Calculated properties

the gas-phase dissociation GaCl3(NMe3) → GaCl2(NMe3) + Cl by r2SCAN-D4//ωB97X-D3(BJ) (remark: not checked against measurements) → 0 K bond dissociation energy 4.47 eV
the gas-phase dissociation RhOI2 → RhOI + I by ωB97M-V//ωB97X-D3(BJ) (remark: not checked against measurements; unsure, as CCSD(T) disagrees) → 0 K bond dissociation energy 1.63 eV
gas-phase dissociation Zn(OSiMe3)2 → Zn(OSiMe3) + OSiMe3 by B2GP-PLYP-D3(BJ)//ωB97X-D3(BJ) (remark: not checked against measurements) → 0 K bond dissociation energy 4.51 eV
the gas-phase dissociation SnCl3(OiPr) → SnCl2(OiPr) + Cl by ωB97M-V//ωB97X-D3(BJ) (remark: not checked against measurements) → 0 K bond dissociation energy 3.61 eV
gas-phase dissociation SiMe3(NiPr2) → SiMe3 + NiPr2 by ωB97M-V//ωB97X-D3(BJ) (remark: not checked against measurements) → 0 K bond dissociation energy 4.03 eV
gas-phase dissociation Hf(NMe2)3(NEtMe) → Hf(NMe2)3 + NEtMe by B2GP-PLYP-D3(BJ)//ωB97X-D3(BJ) (remark: not checked against measurements) → 0 K bond dissociation energy 4.21 eV
reaction FCO(g) → CF(g) + O(g) by ωB97M-V//ωB97X-D3(BJ) (remark: not checked against measurements) → 0 K bond dissociation energy 6.86 eV
the gas-phase dissociation Nb(NtBu)F2 → Nb(NtBu)F + F by r2SCAN-D4//ωB97X-D3(BJ) (remark: not checked against measurements) → 0 K bond dissociation energy 6.44 eV